Simulation summary

Compound  Space group  Case  Functional  Remark  Formation energy [eV]
Hf₄CrN₅  R3̄m, No. 166  neutral point defect V(N) (site 1 of 3), 40-atom cell, from the pure elements  DFT-r2SCAN  -  3.20
FrSrF₃  Pm3̄m, No. 221  neutral point defect V(Sr), 35-atom cell, from the pure elements  SOGGA  doubtful: it includes the strain energy of another functional's geometry  13.04
Cd₃ZnS₂Te₂  Pmm2, No. 25  neutral point defect V(Cd) (next to 4 Te), 32-atom cell, from the pure elements  r2SCAN+rVV10  -  2.34
Cs₃H₂Br  P3̄m1, No. 164  neutral point defect Hᵢ, 24-atom cell, from the pure elements  SevenNet-0 (machine-learned potential)  -  0.05
TaCr3S8  R-3m  neutral Cr interstitial, 24-atom cell, from the pure elements  SevenNet-0 (machine-learned potential)  -  -1.54
Mg₂RuGa₃  R3̄m, No. 166  neutral point defect V(Mg), 24-atom cell, from the pure elements  DFT-PBEsol  -  1.42
Cd3Hg2Zn3S8  P3m1  neutral Cd interstitial, 48-atom cell, from the pure elements  DFT-HSE06  -  1.68
Ti₆CN  P3̄1c, No. 163  neutral point defect V(N), 48-atom cell, from the pure elements  DFT-PBEsol  -  4.52
In5AsSb4  Cm  neutral In-on-Sb antisite (site 2 of 4), 30-atom cell, from the pure elements  DFT-PBEsol  doubtful  1.30
Hf₄NbC₂N₃  Cm, No. 8  neutral point defect V(Hf) (site 2 of 4), 30-atom cell, from the pure elements  PET-OMAD-S (machine-learned potential)  -  4.35
ZrTi₃Se₈  -  neutral point defect V(Ti) in a sheet, 36-atom cell, from the pure elements  DFT-r2SCAN  doubtful  6.45
Ta₂W₃C₅  P6̄m2, No. 187  neutral point defect V(Ta), 40-atom cell, from the pure elements  DFT-PBEsol  -  4.86